Computed values

With DFT (r2SCAN), we obtain for Sc6CoSn2 (P-62m) an interband ε2 (3 eV) of 12 and an interband ε2 (5 eV) of 8.6.
Calculations on YIr$_4$Sn$_6$ (I$\bar{4}$2m) with DFT (r2SCAN) yield an interband ε2 (3 eV) of 20 and an interband ε2 (5 eV) of 12.
Calculations on NiCuZn$_2$ (P4/mmm) with DFT (r2SCAN) yield an interband ε2 (0.5 eV) of 32, an interband ε2 (0.75 eV) of 9.7, an interband ε2 (1 eV) of 6.9, an interband ε2 (1.25 eV) of 7.0, an interband ε2 (1.5 eV) of 6.3 and an interband ε2 (2 eV) of 14.
Calculations on Mn$_3$Co (I4/mmm) with DFT (r2SCAN) yield an interband ε2 (0.5 eV) of 29, an interband ε2 (0.75 eV) of 29, an interband ε2 (1 eV) of 30, an interband ε2 (1.25 eV) of 29, an interband ε2 (1.5 eV) of 26 and an interband ε2 (2 eV) of 24.
With DFT (r2SCAN), we obtain for ScIr$_4$Zn$_8$ (I4/mmm) an interband ε2 (0.5 eV) of 66, an interband ε2 (0.75 eV) of 26, an interband ε2 (1 eV) of 17, an interband ε2 (1.25 eV) of 15, an interband ε2 (1.5 eV) of 12 and an interband ε2 (2 eV) of 7.2.
With DFT (r2SCAN), we obtain for VRuRhGa (P4mm) an interband ε2 (3 eV) of 29 and an interband ε2 (5 eV) of 10.
Calculations on RbAgF3 (I4/mcm) with DFT (r2SCAN) yield an interband ε2 (3 eV) of 0.02 and an interband ε2 (5 eV) of 0.13.
With DFT (r2SCAN), we obtain for Pt$_8$Au (Immm) an interband ε2 (3 eV) of 11 and an interband ε2 (5 eV) of 4.5.
With r²SCAN+rVV10, we obtain for Nd$_5$Sb$_3$ (P6$_3$/mcm) an interband ε2 (3 eV) of 13 and an interband ε2 (5 eV) of 11.
Calculations on SrPt$_3$Ge (P4/nmm) with DFT (r2SCAN) yield an interband ε2 (3 eV) of 10 and an interband ε2 (5 eV) of 5.0.
Calculations on HfRhPtGa (I-4m2) with DFT (r2SCAN) yield an interband ε2 (0.5 eV) of 48, an interband ε2 (0.75 eV) of 33, an interband ε2 (1 eV) of 21, an interband ε2 (1.25 eV) of 25, an interband ε2 (1.5 eV) of 25 and an interband ε2 (2 eV) of 26.
Calculations on Sc$_5$RuAg$_4$ (P4/mmm) with DFT (r2SCAN) yield an interband ε2 (0.5 eV) of 51, an interband ε2 (0.75 eV) of 18, an interband ε2 (1 eV) of 12, an interband ε2 (1.25 eV) of 17, an interband ε2 (1.5 eV) of 10 and an interband ε2 (2 eV) of 10.
Calculations on Nb3W3Mo2 (Immm) with DFT (r2SCAN) yield an interband ε2 (0.5 eV) of 47, an interband ε2 (0.75 eV) of 35, an interband ε2 (1 eV) of 31, an interband ε2 (1.25 eV) of 33, an interband ε2 (1.5 eV) of 30 and an interband ε2 (2 eV) of 22.
With DFT (r2SCAN), we obtain for Sc$_4$SiAsS$_2$ (P2/m) an interband ε2 (3 eV) of 9.0 and an interband ε2 (5 eV) of 6.7.
Calculations on CaAg$_6$Al$_4$ (P$\bar{6}$m2) with DFT (r2SCAN) yield an interband ε2 (3 eV) of 7.7 and an interband ε2 (5 eV) of 4.4.
With DFT (r2SCAN), we obtain for Ni$_8$In$_2$Sb (C2/m) an interband ε2 (3 eV) of 8.8 and an interband ε2 (5 eV) of 9.2.
Calculations on La$_5$ScIn$_6$ (Immm) with DFT (r2SCAN) yield an interband ε2 (0.5 eV) of 33, an interband ε2 (0.75 eV) of 46, an interband ε2 (1 eV) of 46, an interband ε2 (1.25 eV) of 38, an interband ε2 (1.5 eV) of 30 and an interband ε2 (2 eV) of 23.
Calculations on calcium monosilicide (CaSi) (Cmcm) with DFT (r2SCAN) yield an interband ε2 (3 eV) of 14 and an interband ε2 (5 eV) of 7.9.
Calculations on Ti$_8$N$_5$ (P$\bar{4}$m2) with DFT (r2SCAN) yield an interband ε2 (3 eV) of 12 and an interband ε2 (5 eV) of 8.3.
Calculations on CaW2Si2C (P4/mmm) with DFT (r2SCAN) yield an interband ε2 (3 eV) of 13 and an interband ε2 (5 eV) of 9.7.
With r²SCAN+rVV10, we obtain for molybdenum ditelluride (MoTe$_2$) (C2/m) an interband ε2 (3 eV) of 17 and an interband ε2 (5 eV) of 11.
Calculations on Ti$_3$Nb (I4/mmm) with DFT (r2SCAN) yield an interband ε2 (0.5 eV) of 126, an interband ε2 (0.75 eV) of 71, an interband ε2 (1 eV) of 42, an interband ε2 (1.25 eV) of 27, an interband ε2 (1.5 eV) of 21 and an interband ε2 (2 eV) of 18.
With DFT (r2SCAN), we obtain for BaPd2Pt (R-3m) an interband ε2 (3 eV) of 14 and an interband ε2 (5 eV) of 6.3.
With DFT (r2SCAN), we obtain for AgGa2 (P-3m1) an interband ε2 (3 eV) of 12 and an interband ε2 (5 eV) of 2.9.